DFT results

formula & theory & remark & top of the proposed energy profile, referenced to the adsorbed reactant [eV] \\
\hline
elementary step Co(CO)(NO)* + * → Co(NO)* + CO* on Si-terminated CoSi$_{2}$(111) & optB88-vdW//rev-vdW-DF2 & the same calculation in rev-vdW-DF2 missed its lab check; no saddle, as the path falls straight to the products & 0.81 \\